Computed values

Within BLYP, the (010) surface plane of orthorhombic FePdNi (space group Imm2) (5.3 Å thick film) is found to have a total magnetic moment per atom of 1.36 μB/atom. rocksalt indium phosphide was studied in rev-vdW-DF2, where its average DOS within approximately ±0.2 eV of the Fermi level equals 0.561 states/eV per atom and its average Fermi velocity equals 7.223 10⁵ m/s. Within PBE, the (001) surface plane of tetragonal iridium oxide (IrO2) (space group P42/mnm) (4.7 Å thick film) (remark: doubtful: it includes the strain energy of another functional's geometry) is found to have a surface energy γ of 2.60 J/m². A freestanding sheet of VNbAs2Br2 was studied in optB86b-vdW, where its average DOS within approximately ±0.4 eV of the Fermi level equals 0.680 states/eV per atom, its spin polarisation of the electronic states near the Fermi level equals -8.81 % and its maximum spin magnetic moment on a single atom equals 0.662 Bohr magnetons.